Calculated properties

Q: What does LAK on r2SCAN geometries give for an O atom (bonded to 1 In, 1 Ga and 1 Zn; 3.81 Å from the defect) at an O vacancy (charge 0; the missing O was bonded to 3 In; nearest metals In at 1.9 Å, In at 2.0 Å, In at 3.0 Å, Zn at 3.3 Å and In at 3.6 Å) in low-density a-InGaZnO₄ model with ρ = 4.75 g·cm⁻³ (remark: such values missed their lab check; a learned potential made the glass)?
A: The ¹⁷O NMR quadrupolar coupling parameter C_Q is 4.51 MHz.